DFT results

[r2SCAN+rVV10//rev-vdW-DF2] MoCl5* → MoCl4* + Cl* on Mo(110) precovered with 10.7 O/nm², 1.12 nm² cell (remark: the same calculation in rev-vdW-DF2 missed its lab check on clean surfaces' barriers; it may split as it lands; a ligand has nearly left the adsorbed molecule; the layer has a lower arrangement that the search missed; the layer rearranges into a higher form than its reference, and a lower one may exist; further bonds break past the saddle): activation barrier for the back reaction starting from separately adsorbed products = 2.36 eV